DFT results

| Formula | Case | Method | Remark | E_segr vs the solute in its ground-state site in bulk Rh (<0 = bound) [eV] |
|---|---|---|---|---|
| Ti diffusion along the Σ5(210)[001] STGB in fcc Rh | - | PBEsol | the same calculation in r2SCAN missed its lab check | -0.08 |
| Br diffusion along the coincidence interface of Rh(111) with Al-terminated α-Al2O3(0001) | periodic interface cell with 3:1 surface cells, 30° between the lattices, Al2O3 strain -2.2% × -2.2% | RPBE | the same calculation in r2SCAN missed its lab check; an idealized interface; the cell's two interfaces act on each other across the thin layer | -1.60 |
| B diffusion along the coincident-site Rh(111)/SiO2(0001) heterointerface (O-terminated α-quartz SiO2) | periodic interface cell with 13:4 surface cells, 13.9° between the lattices, SiO2 strain -1.5% × -1.5% | RPBE | the same calculation in r2SCAN missed its lab check; an idealized interface; metastable, as the host can rebuild around the defect; some host atoms leave their sites in the lowest form | -3.09 |